DFT results

We ran DFT-PBEsol on Co$_4$Al$_2$WMo (space group Amm2) and found that its ΔE$_f$ is -0.12 eV atom⁻¹.
When CeRu2BP (space group Cmcm) is calculated with DFT (r2SCAN), the ΔE$_f$ is -0.75 eV atom⁻¹.
When Na2TlPTe4 (space group I-42m) is calculated with DFT-PBEsol (remark: doubtful: it relaxed to a cell whose proportions differ from the given one's by over 8%), the ΔE$_f$ is -0.29 eV atom⁻¹.
We ran hybrid DFT (HSE06) on GaHf$_4$Se$_8$ (space group F-43m) and found that its ΔE$_f$ is -1.30 eV atom⁻¹.
When CdZn$_3$Mg$_4$Se$_8$ (space group C2) is calculated with PET-MAD-S 1.6 (machine-learned potential), the ΔE$_f$ is -1.15 eV atom⁻¹.
We ran SOGGA11 on Ga$_4$Zr$_3$ (space group Immm) and found that its ΔE$_f$ is -0.62 eV atom⁻¹.
We ran vdW-DF2 on TaVS4 (space group C2/m) (remark: doubtful: it includes the strain energy of another functional's geometry) and found that its ΔE$_f$ is -1.05 eV atom⁻¹.
When SnAuSc (space group P6$_3$/mmc) is calculated with DFT (r2SCAN), the ΔE$_f$ is -0.62 eV atom⁻¹.
We ran PET-OMat-S (machine-learned potential) on Ga$_2$Fe (space group Fddd) and found that its ΔE$_f$ is -0.07 eV atom⁻¹.
We ran DFT (r2SCAN) on BiCu$_2$SbS$_2$F$_4$ (space group Amm2) and found that its ΔE$_f$ is -1.41 eV atom⁻¹.
We ran SCAN on Mg4CdZnS6 (space group P2/m) and found that its ΔE$_f$ is -1.33 eV atom⁻¹.
When Pd$_2$Te$_3$ (space group R-3) is calculated with hybrid DFT (HSE06) (remark: doubtful: it includes the strain energy of another functional's geometry), the ΔE$_f$ is -0.42 eV atom⁻¹.
When Ga$_2$InB$_3$As$_6$ (space group P3m1) is calculated with PET-OMat-S (machine-learned potential), the ΔE$_f$ is 0.11 eV atom⁻¹.
When V2N (space group P42/mnm) is calculated with SevenNet-l3i5 (machine-learned potential), the ΔE$_f$ is -0.97 eV atom⁻¹. Measurements on V2N (P-31m) find a formation enthalpy of -264.5 kJ/mol (298 K).
We ran hybrid DFT (HSE06) on PbNiK$_2$O$_4$ (space group P2/m) and found that its ΔE$_f$ is -1.23 eV atom⁻¹.
When Ba2Cu3Se2Te2 (space group I4/mmm) is calculated with DFT-PBEsol, the ΔE$_f$ is -0.66 eV atom⁻¹.
We ran WC on CoCsC$_4$O$_4$ (space group I-4) (remark: doubtful: it includes the strain energy of another functional's geometry) and found that its ΔE$_f$ is -0.85 eV atom⁻¹.
We ran PBEsol+D3 on In$_5$N$_2$As$_2$Sb (space group R3m) (remark: doubtful: it includes the strain energy of another functional's geometry) and found that its ΔE$_f$ is 0.06 eV atom⁻¹.
We ran DFT (r2SCAN) on Cu$_2$CoMgB (space group P4/mmm) and found that its ΔE$_f$ is 0.07 eV atom⁻¹.
When VNb3C2N2 (space group P3m1) is calculated with GAM, the ΔE$_f$ is -0.05 eV atom⁻¹.
We ran r2SCAN+D3(BJ) on Si$_2$S$_3$Se (space group P-1) (P-1-type order, 50% pairs of dissimilar atoms) and found that its ΔE$_f$ is -0.73 eV atom⁻¹.
When MgCd2Hg2Se5 (space group C2/m) is calculated with DFT (r2SCAN), the ΔE$_f$ is -0.56 eV atom⁻¹.
We ran TM on PtHf$_3$Se$_7$Te (space group P3m1) (remark: doubtful: it includes the strain energy of another functional's geometry) and found that its ΔE$_f$ is -1.11 eV atom⁻¹.
When Hf2ZrSnS8 (space group P2/m) is calculated with r2SCAN+rVV10, the ΔE$_f$ is -1.51 eV atom⁻¹.
When TlRh$_7$ (space group Fm-3m) is calculated with DFT (LDA) (remark: doubtful: it includes the strain energy of another functional's geometry), the ΔE$_f$ is 0.12 eV atom⁻¹.
When TaTi3C2V2 (space group Pmm2) is calculated with PET-OMat-S (machine-learned potential), the ΔE$_f$ is 0.15 eV atom⁻¹.
When V$_3$Si$_5$Ge (space group C2) is calculated with DFT-PBEsol, the ΔE$_f$ is -0.52 eV atom⁻¹.
We ran DFT (r2SCAN) on HfIn$_2$MgO$_6$ (space group R-3) and found that its ΔE$_f$ is -2.62 eV atom⁻¹.
We ran MS-PBEl on Ag2UO4 (space group Cmmm) and found that its ΔE$_f$ is -1.58 eV atom⁻¹.
We ran PET-OMat-S (machine-learned potential) on Zr$_2$Si$_5$C$_7$ (space group R3m) and found that its ΔE$_f$ is -0.06 eV atom⁻¹.
We ran DFT (r2SCAN) on Ag$_3$RuNb$_2$ (space group P6$_3$/mmc) and found that its ΔE$_f$ is 0.51 eV atom⁻¹.
We ran rev-vdW-DF2 on InZnN (space group P4/nmm) and found that its ΔE$_f$ is 0.27 eV atom⁻¹.